Computed values

We ran DFT-PBEsol on As substituting for O in delafossite ScCuO2 [R-3m] (3.85% As) and found that its mean distance from the doped site to its nearest neighbour is 2.223 Å and its change in volume per atom is 1.028 %. We ran DFT-r2SCAN on the O_F defect in Rb2NbF6 [P-3m1] (5.56% O) and found that its mean distance from the doped site to its nearest neighbour is 1.752 Å. We ran DFT-HSE06 on the N_O defect (site 3 of 3) in Cs3ReO5 [Cmcm] (1 in 20) (remark: doubtful: the cells may differ in a second way, such as a distortion that only some of them made, so their differences needn't come from the stated change) and found that its mean distance from the doped site to its nearest neighbour is 1.864 Å. We ran r2SCAN+rVV10 on the Se_O defect (site 3 of 3) in ZrMo2O8 [C2/m] (1 in 48) and found that its mean distance from the doped site to its nearest neighbour is 2.316 Å. We ran r2SCAN+rVV10 on the Cr_S defect (site 2 of 3) in HfS3 [P21/m] (1 in 24) and found that its mean distance from the doped site to its nearest neighbour is 2.424 Å and its change in volume per atom is -1.839 %. We ran r2SCAN+rVV10 on the P_O defect (site 2 of 4) in SrBi2O4 [C2/m] (1 in 16) and found that its mean distance from the doped site to its nearest neighbour is 2.522 Å and its change in volume per atom is 10.66 %. When the Cl_O defect in Rb2AcOsO6 [Fm-3m] (4.17% Cl) is calculated with DFT-r2SCAN, the mean distance from the doped site to its nearest neighbour is 2.317 Å and the change in volume per atom is 3.242 %. When the S_O defect (site 1 of 3) in Sr2GeO4 [Ama2] (1 in 24) is calculated with DFT-PBEsol, the mean distance from the doped site to its nearest neighbour is 2.162 Å.